Simulation summary

Compound	System	Method	Remark	Bond dissociation energy at 0 K [eV]
unimolecular decomposition of ReO2Cl2(g) to ReO2Cl(g) and Cl(g)	-	CCSD(T)//ωB97X-D3(BJ)	not checked against measurements; some of this molecule's thresholds have a large triples correction	3.08
gas-phase dissociation SiH3(hmds) → SiH2(hmds) + H	hmds: bis(trimethylsilyl)amido	r2SCAN-D4//ωB97X-D3(BJ)	not checked against measurements	3.65
unimolecular decomposition of RhOF(g) to RhO(g) and F(g)	-	B2GP-PLYP-D3(BJ)//ωB97X-D3(BJ)	not checked against measurements	3.97
the gas-phase dissociation Si(NMe2)(OEt) → Si(OEt) + NMe2	-	ωB97M-V//ωB97X-D3(BJ)	not checked against measurements	4.00
the gas-phase dissociation InMe3(py) → InMe2(py) + CH3	py: pyridine	B2GP-PLYP-D3(BJ)//ωB97X-D3(BJ)	not checked against measurements	2.77
the gas-phase dissociation InMe(NH2) → InMe + NH2	-	r2SCAN-D4//ωB97X-D3(BJ)	not checked against measurements	1.67
unimolecular gas-phase decomposition of GeH3(SiH3) to GeH3 + SiH3	-	B2GP-PLYP-D3(BJ)//ωB97X-D3(BJ)	not checked against measurements	3.11
unimolecular gas-phase decomposition of Ge(OH)3 to Ge(OH)2 + OH	-	PBE0-D3(BJ)//ωB97X-D3(BJ)	not checked against measurements	2.08
unimolecular gas-phase decomposition of SiH2(OH)2 to SiH2(OH) + OH	-	CCSD(T)//ωB97X-D3(BJ)	not checked against measurements	5.63
homolytic cleavage of the V–S bond in gaseous VS	-	B2GP-PLYP-D3(BJ)//ωB97X-D3(BJ)	not checked against measurements; a ground state's spin is unsure	4.12
unimolecular decomposition of IrOCl4(g) to IrOCl3(g) and Cl(g)	-	CCSD(T)//ωB97X-D3(BJ)	not checked against measurements; some of this molecule's thresholds have a large triples correction	1.32
the gas-phase dissociation WH2F4 → WH2F3 + F	-	r2SCAN-D4//ωB97X-D3(BJ)	not checked against measurements	5.12
the gas-phase dissociation InMe2(OPh) → InMe2 + OPh	-	ωB97M-V//ωB97X-D3(BJ)	not checked against measurements	2.88
gas-phase dissociation Ir(EtCp)(C2H4) → Ir(EtCp) + C2H4	-	r2SCAN-D4//ωB97X-D3(BJ)	not checked against measurements	3.04
unimolecular decomposition of PClBr2(g) to PBr2(g) and Cl(g)	-	CCSD(T)//ωB97X-D3(BJ)	not checked against measurements	3.15
the gas-phase dissociation BMe2 → BMe + CH3	-	B2GP-PLYP-D3(BJ)//ωB97X-D3(BJ)	not checked against measurements	3.23
gas-phase dissociation GaMe2(CF3) → GaMe(CF3) + CH3	-	CCSD(T)//ωB97X-D3(BJ)	not checked against measurements	3.31
unimolecular decomposition of CClBr3(g) to CBr3(g) and Cl(g)	-	r2SCAN-D4//ωB97X-D3(BJ)	not checked against measurements	2.72
the gas-phase dissociation HfCl4(PMe3) → HfCl4 + PMe3	-	PBE0-D3(BJ)//ωB97X-D3(BJ)	not checked against measurements	1.13
unimolecular decomposition of C6F14(g) to CF3CF2CF2CF2CF2CF2(g) and F(g)	parent molecule: perfluorohexane	B2GP-PLYP-D3(BJ)//ωB97X-D3(BJ)	not checked against measurements	5.17
the gas-phase dissociation InO → In + O	-	r2SCAN-D4//ωB97X-D3(BJ)	not checked against measurements	3.48
the gas-phase dissociation NMe3 → NMe2 + CH3	parent molecule: trimethylamine	ωB97M-V//ωB97X-D3(BJ)	not checked against measurements	3.28
the gas-phase dissociation Ga(NEt2) → Ga + NEt2	-	ωB97M-V//ωB97X-D3(BJ)	not checked against measurements	3.04
gas-phase dissociation P(tBu) → P + tBu	-	r2SCAN-D4//ωB97X-D3(BJ)	not checked against measurements	2.26